Calculated properties

With hybrid DFT (HSE06), we obtain for a free-standing 2D crystal of ordered Hf$_{0.5}$Zr$_{0.5}$SnSe$_{4}$ (remark: doubtful: the step to a band edge, which was taken from another method's bands, may not hold here) a calculated band gap of 0.00 eV.
With hybrid DFT (HSE06), we obtain for a free-standing 2D crystal of GeSc$_{2}$S$_{2}$Te$_{2}$ (+1% in-plane biaxial strain) a calculated band gap of 0.00 eV.
Calculations on Ge$_{6}$SSe$_{2}$Te$_{3}$ (C2, No. 5) ((001) plane strained biaxially by -1%) with HSE06@PBE (remark: doubtful: the step to a band edge, which was taken from another method's bands, may not hold here) yield a calculated band gap of 0.47 eV.
With DFT (PBE), we obtain for CN5V7W (Amm2) (same cell size and shape as Nb7WCN5) a calculated band gap of 0.00 eV.
Calculations on Mg2Sb (I4/mmm) with revPBE+D3(BJ) yield a calculated band gap of 0.00 eV.
Calculations on LaLuSi$_{2}$O$_{7}$ (C2, No. 5) with DFT (r2SCAN) yield a calculated band gap of 5.28 eV.
With MS2, we obtain for GeBi$_{2}$SeTe$_{3}$ (Imm2, No. 44) (remark: doubtful: so small a gap may close between the k-points) a calculated band gap of 0.04 eV.
Calculations on TaW$_{2}$MoS$_{8}$ (P3m1, No. 156) with GFN1-xTB (tight binding) yield a calculated band gap of 0.00 eV.
Calculations on Al$_{3}$SbAs$_{2}$ (P3m1, No. 156) (fixed Ga$_{3}$SbAs$_{2}$ cell) with B3PW91 yield a calculated band gap of 1.89 eV.
With DFT (PBEsol), we obtain for Pt$_{3}$PdSi$_{4}$ (Pmc2$_{1}$, No. 26) (-1% uniaxial strain parallel to [100]) a calculated band gap of 0.00 eV.
With HSE06@PBE, we obtain for ordered Cd$_{0.5}$Zn$_{0.5}$Se$_{0.5}$Te$_{0.5}$ (R3m, No. 160) (+1% uniaxial strain parallel to [1$\bar{1}$00]) a calculated band gap of 1.49 eV.
Calculations on Ga4S3Te3 (Immm) (at 1 GPa) with DFT-LDA yield a calculated band gap of 0.00 eV.